Simulation summary

Crystal & System & Functional & Remark & Result \\
\hline
Mg at the Σ27 (115)[1-10] symmetric tilt grain boundary in fcc Cu & substituting for Cu, 1.0 solute atoms per nm² & DFT (r2SCAN) & may depend on the cell's size & min. Mg-Cu interatomic distance, d$_{min}$ 2.58 Å; net Bader charge of the Mg solute atom 1.59 e; grain boundary expansion relative to the clean boundary, measured along the boundary normal 0.05 Å \\
the aqueous oxidation of the Si-Si bond of SiH2(SiH3)-SiH3 (a cluster model of silicon) by H2O2 & 1 further explicit water, etchant at 1 mol/L, an alternative to the lowest path found, one-step oxidation & ωB97M-V/C-PCM//B3LYP-D4 & this method missed its lab check & largest free energy barrier at 25 °C measured from the reactants or any preceding minimum 151.9 kJ/mol \\